KNaTeBr6 [P312], neutral Na interstitial, 27-atom cell, from the pure elements by PBEsol => defect formation energy -1.57 eV
BaPdP [P-6m2, no. 187], neutral Pd vacancy, 24-atom cell, chemical potentials of the pure elements by r2SCAN+SOC (remark: doubtful: it includes the strain energy of another functional's geometry) => defect formation energy 1.23 eV
MnCr2Se4 [P-1, no. 2], neutral Se self-interstitial, 28-atom cell, chemical potentials of the pure elements by PBEsol => defect formation energy 2.79 eV
In2Ga3N5 [Imm2, no. 44], neutral Ga-on-In antisite defect, 30-atom cell, chemical potentials of the pure elements by optPBE-vdW (remark: doubtful: it includes the strain energy of another functional's geometry) => defect formation energy -1.43 eV